Calculated properties

When an O atom (neighbours Ga at 1.86 Å (which has 5 O), Ga at 1.88 Å (4 O), In at 2.31 Å (4 O), In at 2.42 Å (6 O); 3.77 Å from the defect) at an O vacancy (charge 0; the missing O was bonded to 3 In and 1 Zn; nearest metals In at 1.7 Å, Zn at 1.7 Å, In at 2.3 Å, In at 2.6 Å and Ga at 3.6 Å) in am-InGaZnO4 is calculated with LAK with a full core hole on r2SCAN geometries (remark: such values missed their lab check; a learned potential made the glass), the O K-edge XAS onset shift vs. the same atom in the defect-free structure is -0.05 eV and the O K-edge absorption centroid shift relative to the same atom without the defect is -0.11 eV.